DFT results

* γ-InSe:Zn (R3m) with 6.25% of In replaced by Zn (1.1 × 10^21 cm^-3), layered bulk, q = 0 dopants in a periodic supercell, site adjacent to 3 Se and 1 In on the −z side of its layer, cell fixed at the host r2SCAN+rVV10 lattice, dopant site 3m, spin-orbit coupling not included: TASK on r2SCAN+rVV10 geometries (remark: the same calculation in HSE06 missed its lab check; another form is close in energy, and other methods may prefer it) calculated energy gap change of the dopant-free host with an equal number of holes in a homogeneous neutralizing background 0.036 eV, absorption-edge upshift ΔE (undoped host + jellium, same hole concentration p) 0.928 eV, optical mass of the pristine host at the same hole density with compensating jellium 0.699 m0, unscreened plasma energy Ep of the host crystal with the same hole density compensated by jellium instead of dopant ions 1.45 eV
* Ga-doped wurtzite Zn0.67Mg0.33O with Ga on 8.33% of cation sites and charge-compensating vacancies on 4.17% of cation sites, zero external stress, single Zn26Mg16Ga4O48 SQS cell, concerted ferroelectric switching via layered hexagonal geometry: GGA-PBEsol (remark: not checked against measurements) ferroelectric switching barrier 30.1 meV per formula unit, E_reversed − E_initial (dopants fixed in place) 13.9 meV per formula unit
* gallium arsenide (GaAs), chromium substituting for gallium (CrGa), charge -1, spin 2, about Cs symmetry, nucleus: Ga with 4 As at 2.41 to 2.46 Å, 4.07 Å from the atom with the most spin, mean of 2 alike: DD-PBE0 on HSE06 geometries net spin within the atom's Voronoi cell 0.017 electrons
* amorphous Si2N2O with 1.7 NH2/nm², 3.4 OH/nm² and 3.4 NH/nm², after uptake of 3.4 HF/nm², 1.18 nm^2 surface supercell: r2SCAN+rVV10 (remark: a rebuilt layer, which a real surface needn't reach; one patch of a glass that a learned potential made; the starting surface has a lower form) valence band edge of the top half of the slab, referenced to the vacuum level -5.67 eV, E_LUMO − E_vac for the upper half of the slab -0.73 eV